Simulation summary

* ZnAs (Pbca), (001) surface, 7.6 Å film: r2SCAN IP 4.97 eV
* Mo5B2Si (Fmmm): r2SCAN density of states within about 0.4 eV of the Fermi energy 0.585 states/eV per atom
* α-LiAlO2, (11-20)-oriented surface, slab thickness = 11.2 Å: PBE+D3(BJ) (remark: doubtful: it includes the strain energy of another functional's geometry) surface energy per unit area 2.78 J/m²
* FeB-type YPt, (010)-oriented surface, slab thickness = 9.0 Å: PET-MAD-S 1.6 (machine-learned potential) surface energy per unit area 1.43 J/m²
* TaRu3 (Pm-3m), neutral Vac_Ru, 32-atom cell, Ta-rich growth conditions: MACE-MPA-0 (machine-learned potential) energy of formation 2.15 eV
* PtPdGe2 (P21/m), (010)-oriented surface, slab thickness = 3.6 Å: PET-OMat-S (machine-learned potential) surface energy per unit area 0.68 J/m²
* CdZnSe2 (R3m), In_Cd, substitution level 1/7: r2SCAN (remark: doubtful: it includes the strain energy of another functional's geometry) substitution energy 1.12 eV
* Mg2ZnPAs (P3m1), neutral As-on-Zn antisite, 30-atom cell, from the pure elements: PBE energy of formation 2.10 eV
* TiGeSi (C2/c): PET-MAD-S 1.6 (machine-learned potential) formation energy -0.44 eV per atom
* beta-Si3N4, (0001)-oriented surface, slab thickness = 7.3 Å: PBE (remark: doubtful: it includes the strain energy of another functional's geometry) surface energy per unit area 2.68 J/m² [lab value: Si3N4 (phase not stated): mean surface energy = 1.8 J/m² (powder, clean, not oxidised)]
* InAlPAs (R3m): PBEsol+D3 (remark: doubtful: it includes the strain energy of another functional's geometry) formation energy -0.31 eV per atom
* Mo2GeSi3 (Amm2), (010)-oriented surface, slab thickness = 6.8 Å: PET-OMAD-S (machine-learned potential) surface energy per unit area 2.04 J/m²
* ScGaN2 (P3m1), (11-20)-oriented surface, slab thickness = 6.8 Å: SCAN IP 4.62 eV
* Ga3PAs2 (Imm2), (010)-oriented surface, slab thickness = 18.0 Å: HSE06@PBE theoretical energy band gap 1.58 eV
* K3Mg2CdF9 (P-3m1): LDA (remark: doubtful: it includes the strain energy of another functional's geometry) formation energy -3.23 eV per atom
* alpha-Ga2O3 (R-3c), (0001) surface, 9.1 Å film: revTPSS (remark: doubtful: it includes the strain energy of another functional's geometry) surface energy per unit area 1.06 J/m²